How well do first-principles methods describe Mn2As (P-62m)?

Lattice constant c. Calculations give 3.448 Å with GGA-PBE. Experiment gives 3.678 Å (Fe2P type).

Lattice constant a. Calculations give 6.375 Å with GGA-PBE. Experiment gives 6.363 Å (Fe2P type).